Computed values

1. InI (Cmcm): GLLB-SC calculated minimum direct band gap 2.186 eV
2. InAl2BAs4 (R3m): HSE06 hybrid DFT calculated minimum direct band gap 0.208 eV